Computed values

According to optB86b-vdW, iron-site tantalum (Ta_{Fe}) in B2 iron monoaluminide (1 of 16 replaced) (remark: doubtful: it includes the strain energy of another functional's geometry) has a substitution energy E_sub of 1.24 eV.